Computed values

## one added water molecule (whole or as two hydroxyls) in amorphous In-Ga oxide (In:Ga = 1:1), charge 0, as two hydroxyls, with O bonded to In at 2.16 Å, In at 2.31 Å, In at 2.50 Å, and O bonded to Ga at 1.95 Å, In at 2.35 Å, In at 2.38 Å
r2SCAN results
remark: a learned potential made the glass
highest harmonic wavenumber of the defect with the host atoms frozen: 3740 cm⁻¹
mean Bader charge on those oxygen atoms: -1.28 e

## one added water molecule (whole or as two hydroxyls) in amorphous In-Zn oxide (In:Zn = 5:1), charge 0, as two hydroxyls, with O bonded to In at 2.12 Å, In at 2.12 Å, In at 2.19 Å, and O bonded to Zn at 2.13 Å, Zn at 2.15 Å, In at 2.16 Å
r2SCAN results
remark: a learned potential made the glass
highest harmonic wavenumber of the defect with the host atoms frozen: 3453 cm⁻¹
mean Bader charge on those oxygen atoms: -1.29 e

## a-InGaZnO (In:Ga:Zn = 2:1:1) with one O atom replaced by F, charge +1, as a fluoride ion, with F bonded to Zn at 2.12 Å, In at 2.14 Å, In at 2.31 Å
r2SCAN results
remark: a learned potential made the glass
highest harmonic wavenumber of the defect with the host atoms frozen: 416 cm⁻¹
Bader charge of that F: -0.81 e

## N_O defect in a-Ga-Zn-O (Ga/Zn = 5/1), charge -1, as a nitride ion, with N bonded to Ga at 1.88 Å, Ga at 1.92 Å, Ga at 1.94 Å, Zn at 2.11 Å
r2SCAN results
remark: a learned potential made the glass
highest harmonic wavenumber of the defect with the host atoms frozen: 738 cm⁻¹
Bader charge of that N: -1.62 e